Computed values

GFN1-xTB (tight binding) predicts that Al4P2AsSb (Amm2) (remark: without LO-TO splitting) has an ω_max(Γ) of 414 cm^-1.
mBJ gives lithium gold hydride (LiAuH2) (R-3m) a direction-averaged hole mass mh (harmonic mean) of 0.216 m_e.
PBEsol predicts that CuAgSn intermetallic (R-3m) has a bulk resistivity at room temperature of 8.9 μΩ cm.
PBEsol+D3(BJ) predicts that RbHI2 (I4/mcm) has a calculated energy gap of 3.94 eV.